First-principles data

When the reaction Ge-H* + MoCl5 → Ge-Cl* + MoHCl4 on Ge(100)-(2×1), with one H on each dimer atom (1.28 nm² cell) is calculated with r2SCAN+rVV10, the Ge–Cl separation at the saddle point for the bond that forms is 2.44 angstrom, the Mo–H separation at the saddle point for the bond that forms is 1.76 angstrom, the dTS(Ge–H) of the bond cleaved in the reaction is 1.93 angstrom and the minimum possible magnitude of the transition state's imaginary frequency is 52 cm⁻¹.
When the reaction Ge-H* + GeCl4 → Ge-Cl* + GeHCl3 on H-terminated Si0.5Ge0.5(100)-(2×1) (one H per dimer atom) (1.22 nm² cell) is calculated with r2SCAN+rVV10 (remark: one random arrangement of the alloy), the Ge–Cl separation at the saddle point for the bond that forms is 2.75 angstrom, the Ge–H separation at the saddle point for the bond that forms is 1.60 angstrom, the dTS(Ge–H) of the bond cleaved in the reaction is 1.87 angstrom, the dTS(Ge–Cl) of the bond cleaved in the reaction is 2.52 angstrom, the minimum possible magnitude of the transition state's imaginary frequency is 123 cm⁻¹ and the zero-point correction to the TS energy referenced to the separated reactants is -0.01 eV.